Calculated properties

zinc-blende ZnS(110) with 1 ML of H₂S (one per surface Zn), one third dissociated to SH + H, reaction S-H* + AlMe3 → S-AlMe2* + CH4 (first ligand exchange), lateral cell area of 1.22 nm²
functional: r2SCAN+rVV10
remark: the reference surface relaxed to a lower form
formed Al-S bond length in the final state (FS): 2.36 Å